crystal  symmetry  theory  formation energy [eV/atom]
PbSn3Te4  Pm-3m  PET-OMAD-S (machine-learned potential)  -0.31
Al5NP3Sb  R3m  HSE06  -0.47
AuBaGe2In  I4mm  OFR2  -0.49
HfPdSi  P-6m2  PET-OMAD-S (machine-learned potential)  -0.87